| compound | symmetry | system | method | remark | result |
|---|---|---|---|---|---|
| intermetallic Pd2InGa | P4/mmm | - | vdW-DF-cx | - | calculated band gap 0.00 eV |
| nickel zinc oxide Ni4ZnO5 | Immm | (001) surface, 21.9 Å film | r²SCAN | not the ground state | mean distance to the nearest neighbour 2.064 Å; distance between the film's outermost nuclei 20.65 Å; shortest distance between two atoms 1.990 Å |
| intermetallic Au6Sn2Bi(001) surface | C2/c | 14.0 Å film | vdW-DF2 | - | work function 4.52 eV |
| calcium copper nitride Ca2CuN2 | I4/mmm | neutral Ca self-interstitial (Ca_{i}), 25-atom cell, from the pure elements | GGA-PBEsol | - | formation energy 1.51 eV |
| A15 niobium-germanium | - | Na substitutional on Nb (NaNb), 1 in 24 | SevenNet-0 (machine-learned potential) | - | substitution energy 2.12 eV |
| Sn3Ge3Si2 | Pm | In substitutional on Sn (InSn) (next to 3 Ge and 1 Sn), 1 in 12 | r²SCAN | - | substitution energy 0.24 eV |
| intermetallic TaIr5 | Cmmm | - | GGA-PBEsol | without LO-TO splitting | highest zone-center phonon 209 cm-1 |
| intermetallic SrPtIn4(110) surface | Cmcm | 4.4 Å film | WC | - | work function 3.39 eV |
| Pb2SnSTe2(11-20) surface | P3m1 | 6.6 Å film | HISS | - | calculated band gap 1.04 eV |
| K2PdF3Cl | Amm2 | neutral Cl-on-Pd antisite, 28-atom cell, from the pure elements | r²SCAN | - | formation energy 3.21 eV |
| intermetallic CaCu4In | F-43m | neutral Cu vacancy (VCu), 24-atom cell, from the pure elements | HSE06 | doubtful: it includes the strain energy of another functional's geometry | formation energy 0.96 eV |
| potassium thallium chloride K2TlCl3 | Immm | (001) surface, 13.3 Å film | GGA-PBEsol | - | electron affinity 1.22 eV |